- AgCe₅Sn₃ (0001) (P6₃/mcm), a half-occupied layer of Ce₂Ag termination above Ce₃Sn₃: DFT-r2SCAN on-site magnetic moment μ of the outermost Ce atoms 1.29 Bohr magnetons
- η-Mn₃N₂ (110), Mn₃N₂ termination above Mn₃N₂: DFT-r2SCAN on-site magnetic moment μ of the outermost Mn atoms 3.49 Bohr magnetons
- AuBe5-type Ni₅Zr (110) (F-43m), a half-occupied layer of Ni termination above ZrNi₃: DFT-r2SCAN on-site magnetic moment μ of the outermost Ni atoms 0.56 Bohr magnetons
- F₂NiPt (01-111) (R-3m), a half-occupied layer of Pt termination above F: r²SCAN+rVV10 on-site magnetic moment μ of the outermost Pt atoms 0.37 Bohr magnetons, on-site magnetic moment μ of the outermost Ni atoms 1.65 Bohr magnetons
- CrF₅ (010) (Pbcm), 2 F termination above F and Cr: r²SCAN+U+rVV10 on-site magnetic moment μ of the outermost Cr atoms 0.83 Bohr magnetons
- Mn (100) (P4₁32), 2 Mn termination above Mn: DFT-r2SCAN on-site magnetic moment μ of the outermost Mn atoms 4.02 Bohr magnetons
- Sc5Bi3S (P63/mcm), (11-22) surface, ending in Bi over 2 Sc: DFT-r2SCAN on-site magnetic moment μ of the outermost Sc atoms 0.38 Bohr magnetons
- MnS₆Te₂ (10-1) (C2/m), S termination above Te: r²SCAN+rVV10 on-site magnetic moment μ of the outermost Mn atoms 2.89 Bohr magnetons
- CoFeSi₂Y₂ (001) (P-4m2), Y termination above Si: DFT-r2SCAN on-site magnetic moment μ of the outermost Fe atoms 1.18 Bohr magnetons, on-site magnetic moment μ of the outermost Co atoms 0.95 Bohr magnetons
- GdMg2 (Fd-3m), (100) surface, ending in half a plane of Mg over Gd: DFT-r2SCAN on-site magnetic moment μ of the outermost Gd atoms 7.58 Bohr magnetons
- Al₂B₂Mn₃ (010) (Cmmm), a half-occupied layer of Mn termination above Al: DFT-r2SCAN on-site magnetic moment μ of the outermost Mn atoms 3.87 Bohr magnetons
- HoCo2Ge2 (I4/mmm), (001) surface, ending in half a plane of Ho over Ge: DFT-r2SCAN (remark: 4f moments left out) on-site magnetic moment μ of the outermost Co atoms 0.98 Bohr magnetons
- Ge₆Mn₆Y (10-11) (P6/mmm), 2 Ge termination above 3 Mn: DFT-r2SCAN on-site magnetic moment μ of the outermost Mn atoms 3.66 Bohr magnetons
- Co₄Ga₃Ge (001) (P4/mmm), a half-occupied layer of Ge termination above Co: DFT-r2SCAN on-site magnetic moment μ of the outermost Co atoms 0.37 Bohr magnetons
- Er2Fe2Si2C (C2/m), (20-1) surface, ending in ErSi over Fe: DFT-r2SCAN (remark: 4f moments left out) on-site magnetic moment μ of the outermost Fe atoms 1.37 Bohr magnetons
- CuEu (001) (Pnma), Cu termination above Eu: DFT-r2SCAN on-site magnetic moment μ of the outermost Eu atoms 6.91 Bohr magnetons
- BaFe₄InO₇ (001) (P2₁), Fe termination above O: r²SCAN+U on-site magnetic moment μ of the outermost Fe atoms 3.17 Bohr magnetons
- O₁₀P₂SrV₂ (010) (Fdd2), V termination above 2 O: r²SCAN+U on-site magnetic moment μ of the outermost V atoms 0.71 Bohr magnetons
- Y2CoCrO6 (P21/c), (11-3) surface, ending in 3 O over O: r²SCAN+U on-site magnetic moment μ of the outermost Cr atoms 2.29 Bohr magnetons
- CoF₈Y₂ (111) (C2/m), 2 F termination above F: r²SCAN+U on-site magnetic moment μ of the outermost Co atoms 2.60 Bohr magnetons
- LTO La₂NiO₄ (001), a half-occupied layer of O termination above O: r²SCAN+U on-site magnetic moment μ of the outermost Ni atoms 1.57 Bohr magnetons
- L10 MnPd (101), MnPd termination above MnPd: DFT-r2SCAN on-site magnetic moment μ of the outermost Mn atoms 4.27 Bohr magnetons
- cubic perovskite BaMoO3 (Pm-3m), (110) surface, ending in half a plane of O over BaMoO: DFT-r2SCAN on-site magnetic moment μ of the outermost Mo atoms 0.65 Bohr magnetons
- EuMo₂O₈Tl (101) (P4/nnc), a half-occupied layer of Tl termination above O: DFT-r2SCAN on-site magnetic moment μ of the outermost Eu atoms 5.98 Bohr magnetons